Computed values

[r²SCAN] Cs2Na2IrO4 (C2/m): max. atomic moment = 1.19 μ_B
[r²SCAN] intermetallic LuMgTl (30-31) (P-62m, #189): E_surf = 1.17 J m⁻²
[r²SCAN] CaFeN2 (P-1): E_f = -0.58 eV atom⁻¹
[DD-r2SCANH with spin-orbit coupling] CdSrPF (P4/nmm, #129): calculated energy gap = 2.44 eV
[r²SCAN] potassium beryllium vanadium oxide (KBeVO4) (I-4, #82): net magnetic moment μ = 0.00 Bohr magnetons per atom
[LAK] potassium magnesium aluminum phosphide (KMgAlP2) (C2/m, #12): net magnetic moment μ = 0.00 Bohr magnetons per atom
[r²SCAN] UO3 (P212121): density ρ = 8.80 g cm⁻³, energy above the lowest-energy combination of other phases = 17 meV atom⁻¹, crystal binding energy relative to isolated atoms = 6.71 eV atom⁻¹ [observed: density = 8.85 g/cm³ (η, X-ray)]
[r²SCAN] lutetium manganese iron oxide (Lu2MnFeO6) (P21/c, #14): net magnetic moment μ = 0.00 Bohr magnetons per atom
[PBE] sodium cerium titanium oxide (NaCeTi2O6) (Pmc21, #26): max. atomic moment = 0.69 μ_B, spontaneous magnetization = 0.00 T, magnitude of the spin polarization at the Fermi level = 0.0 %, energy of the lowest non-ferromagnetic order relative to the ferromagnetic state = -4 meV per magnetic atom
[r²SCAN] Ga2(BO3)F3 (P31c): net magnetic moment μ = 0.00 Bohr magnetons per atom
[HSEsol] potassium lithium titanium sulfide (K2Li2TiS4) (P42/mcm, #132): volume per atom = 23.5 A^3/atom
[r2SCAN+rVV10] BaAu2SnS4 (C2221): compression modulus = 38 GPa
[r²SCAN] intermetallic Re2NiRu (Cmcm, #63): shear modulus = 171 GPa, Young's modulus E = 441 GPa
[r2SCAN+U] KFe2P2O8 (P21/c, #14): E_f = -2.29 eV atom⁻¹
[r²SCAN] neodymium copper germanide (NdCu2Ge2) (I4/mmm, #139): volume per atom = 17.4 A^3/atom
[PBEsol] cobalt nickel copper boride (Co8Ni12Cu3B6) (Fm-3m, #225): density ρ = 8.65 g cm⁻³, density of states at the Fermi level = 1.09 per eV per atom
[PBE against the same mixture] lead hafnium titanium oxide (Pb2HfTiO6) (R3m, #160), compare: mixture: PBE energy relative to the mixture of competing phases = 25 meV atom⁻¹
[a test of r2SCAN+U's magnetic order (no splitting calculated)] MnCrSbO6 (P-421m): average altermagnetic spin splitting (HSE06) = 0.000 eV
[r2SCAN+U] Cs2FeVF6 (Fm-3m): density ρ = 5.16 g cm⁻³, energy above the lowest-energy combination of other phases = 59 meV atom⁻¹
[r²SCAN] intermetallic PaPd2Sn (Fm-3m, #225): E_f = -0.62 eV atom⁻¹
[r2SCAN+rVV10] Sc2BiSe3I3 (P21/m, #11): E_f = -1.29 eV atom⁻¹
[HSE06] KMnO2 (Pmmn): calculated minimum direct energy gap = 4.08 eV, density ρ = 3.93 g cm⁻³
[r²SCAN] intermetallic Cu7SnBi (P4/nmm, #129): net magnetic moment μ = 0.00 Bohr magnetons per atom
[r2SCAN+U] Cs2K2Ni3F10 (I4/mmm): calculated minimum direct energy gap = 4.70 eV
[r²SCAN] yttrium gold silicide (YAu2Si2) (I4/mmm, #139): volume per atom = 18.4 A^3/atom
[a test of r2SCAN+U's magnetic order (no splitting calculated)] CoCrO4H2 (Fdd2, #43): average altermagnetic spin splitting (HSE06) = 0.000 eV
[r²SCAN] lithium cerium beryllium oxide (Li2CeBeO4) (I-42m, #121): net magnetic moment μ = 0.00 Bohr magnetons per atom
[PBE] Ca7Pt3 (P63mc): density ρ = 4.97 g cm⁻³, energy above the lowest-energy combination of other phases = 32 meV atom⁻¹, crystal binding energy relative to isolated atoms = 3.69 eV atom⁻¹, density of states at the Fermi level = 0.52 per eV per atom
[HSE06] lithium ruthenium fluoride (LiRuF6) (R-3, #148): calculated energy gap = 3.60 eV
[r²SCAN] Ti2CAs (P63/mmc, #194): density ρ = 5.72 g cm⁻³, energy above the lowest-energy combination of other phases = 10 meV atom⁻¹, crystal binding energy relative to isolated atoms = 5.97 eV atom⁻¹, density of states at the Fermi level = 0.64 per eV per atom
[r2SCAN+rVV10] intermetallic Pr3TiBi5 (P63/mcm, #193): volume per atom = 28.9 A^3/atom
[PBE] iridium rhodium silicide (Ir2RhSi) (I4/mcm, #140): net magnetic moment μ = 0.00 Bohr magnetons per atom